Calculated properties

With r2SCAN, we obtain for a Zn atom (bonded to 5 O; 3.80 Å from the defect) at an O vacancy holding two H (charge 0; as two H on metals; the missing O was bonded to 2 In and 2 Ga; nearest metals Ga at 1.8 Å, In at 2.1 Å, Ga at 2.4 Å, In at 2.5 Å and In at 3.6 Å) in amorphous phase of InGaZnO$_4$ (270 K/ps quench) (remark: such values missed their lab check; a learned potential made the glass) a ⁶⁷Zn quadrupolar coupling constant C_Q of 9.1 MHz and an asymmetry parameter of the nuclear quadrupole interaction of 0.83.